DFT results

According to r2SCAN, S substituting for O (site 4 of 4) in SrVSi2O7 [Cmcm] (1 in 28) has a substitution energy E_sub of 4.08 eV.
At the PBEsol level, Ga substituting for Pt (next to 1 Au and 11 Pt) in Pt8Au [I4/mmm] (1 in 24) shows a substitution energy E_sub of -1.72 eV.
According to PBEsol, Al-site Hg (Hg_Al) in Al2BaGe2La [No. 164] (1 in 8) (remark: doubtful) has a substitution energy E_sub of 0.00 eV.
According to PBEsol, Si-site Al (Al_Si) in palladium silicide [No. 129] (1 in 8) has a substitution energy E_sub of -0.31 eV.
According to BEEF-vdW, Rh-site Co (Co_Rh) (site 2 of 2) in NbRh [No. 51] (1 in 12) (remark: doubtful: it includes the strain energy of another functional's geometry) has a substitution energy E_sub of 0.88 eV.
According to r2SCAN, Ir substituting for Rh in KSrRhH6 [F-43m] (1 in 8) has a substitution energy E_sub of -0.60 eV.
At the r2SCAN level, Ir-site Pt (Pt_Ir) in Ir2Rh7 [No. 162] (1 in 6) shows a substitution energy E_sub of 0.07 eV.
At the HSE06 level, Mg-site Cd (Cd_Mg) in MgMoRh2 [No. 123] (1 in 8) shows a substitution energy E_sub of 0.66 eV.